Simulation summary

Compound  Theory  Remark  Result
cubic ScSb(100) on top of CsCl-type HoMg(100)  r2SCAN+rVV10  -  work of separation 1.77 J/m²; shortest distance across 2.92 Å; contact potential 1.27 eV
tetragonal Hf2Ge(112) on top of face-centered cubic Rh(111)  r2SCAN+rVV10  -  work of separation 4.89 J/m²; shortest distance across 2.43 Å; contact potential -1.51 eV
cubic NbC(100) on top of cubic Cu3Au(110)  r2SCAN+rVV10  -  work of separation 2.28 J/m²; shortest distance across 1.89 Å; contact potential -0.775 eV
Im-3m Cr(110) on P-4m2 AlInAs2(100) [zincblende (110)]  r2SCAN+rVV10  this method failed a lab check: work of separation  work of separation 2.58 J/m²